Simulation summary

At the r2SCAN+rVV10 with HSE06 band edges level, Al_i in AlSb (optimal growth conditions for forming the defect) shows a formation energy at the VBM for charge state +3 of 2.24 eV, a formation energy at the VBM for charge state +1 of 1.29 eV, a formation energy at the VBM for charge state 0 of 2.89 eV and a formation energy at the VBM for charge state -1 of 4.77 eV.